DFT results

rhombohedral IrAgCuBr6 (space group No. 146), -1.2% biaxial strain in the (0001) plane by HSE06+D3(BJ) -> calculated band gap 0.0 eV
Sr2VPtO6 (space group Fm-3m) by hybrid DFT (HSE06) (remark: doubtful: it includes the strain energy of another functional's geometry) -> E_form -2.1 eV per atom
rhombohedral VGaTi3Se8 (space group No. 160) by PET-OMat-S (machine-learned potential) -> E_form -1.0 eV per atom
monoclinic Al5InP5Sb (space group No. 8) by MACE-MPA-0 (machine-learned potential) -> θD from the mean sound velocity 406.9 K
ScRh4Ga3 (space group R-3m) by DFT (r2SCAN) -> C33 328.3 GPa, C44 74.92 GPa, Poisson's ratio (Voigt–Reuss–Hill average) 0.319, longitudinal acoustic velocity (polycrystalline average) 5.555 km s⁻¹, transverse elastic wave velocity in the polycrystal 2.863 km s⁻¹, θD from the mean sound velocity 394.6 K
Ca4BiSe2Cl (space group I4/mmm) by MACE-MPA-0 (machine-learned potential) (remark: without LO-TO splitting) -> highest-frequency Γ mode without LO–TO splitting 222 cm^-1
tetragonal In5PAs4 (space group No. 82), at 3 GPa by HSE12 -> calculated band gap 1.1 eV
rhombohedral Ni2PdSi4 (space group No. 166) by MACE-MPA-0 (machine-learned potential) (remark: without LO-TO splitting) -> highest-frequency Γ mode without LO–TO splitting 354 cm^-1
hexagonal BiAuCa (space group No. 186), +3% biaxial strain in the (0001) plane by LAK -> calculated band gap 0.0 eV
orthorhombic ZnMgSe2 (space group No. 31) by CAM-B3LYP -> calculated band gap 5.6 eV
tetragonal AgCo (space group No. 129) by MACE-MPA-0 (machine-learned potential) -> bulk modulus B0 109 GPa
hexagonal HfBaAs2 (space group No. 194) by vdW-DF2 -> V/N 29 Å^3/atom
Mo4ReS9Te (space group Cm), -0.8% biaxial strain in the (001) plane by rVV10 -> unit cell dimension a 18.02 angstrom, unit cell dimension b 3.251 angstrom, lattice parameter c 9.905 angstrom, theoretical density 5.671 g cm⁻³, mean nearest-neighbour (NN) spacing 2.446 angstrom, shortest Re–neighbor distance in the first coordination shell 2.409 angstrom
Pt5AlGe (space group P4/mmm), on the lattice of Pt5InGe by DFT (r2SCAN) -> mean nearest-neighbour (NN) spacing 2.642 angstrom, average Al-site bond length (12 nearest neighbors) 2.803 angstrom
cubic CoTi7 (space group No. 200) by mBEEF -> V/N 16 Å^3/atom
orthorhombic Zn3MgSe2Te2 (space group No. 25) by DFT-PBEsol -> mh* (harmonic average over directions) 0.264 mₑ, Voigt–Reuss–Hill shear modulus 21.05 GPa, Young's modulus (Voigt–Reuss–Hill average) 55.72 GPa, Poisson's ratio (Voigt–Reuss–Hill average) 0.324, longitudinal acoustic velocity (polycrystalline average) 4.007 km s⁻¹
orthorhombic SnAl2GaRhSc3Ge (space group No. 46) by hybrid DFT (HSE06) -> V/N 18 Å^3/atom
orthorhombic Pb2Cd2SeTe3 (space group No. 38) by r2SCANh -> calculated band gap 1.1 eV
cubic NbS2 (space group No. 205) by DFT (LDA) -> DOS within ~0.4 eV of EF 1.011 states/eV per atom
trigonal IrNa2F6 (space group No. 162), at 15 GPa by MS-B86bl -> magnetic moment 0.1 μB per atom
tetragonal Ru4TaNb3 (space group No. 123) by DFT-PBEsol -> V/N 16 Å^3/atom
monoclinic Al2In3PSb4 (space group No. 5), -3% biaxial strain in the (001) plane by DFT (r2SCAN) -> mh* (harmonic average over directions) 0.169 mₑ, strain energy Es 16.80 meV atom⁻¹, direction-averaged in-plane stress σip (positive for tension) -2.995 GPa
davemaoite (CaSiO3) (space group No. 221) by DFT (r2SCAN) -> bulk modulus B0 244 GPa; vs measured: bulk modulus 232 GPa (perovskite, 298 K, isothermal)
Eu2NiCuAs2 (space group P-6m2) by PBEsol+SOC -> DOS within ~0.2 eV of EF 2.141 states/eV per atom, largest atomic spin magnetic moment 6.417 μB, largest orbital moment magnitude on any atom 0.514 μB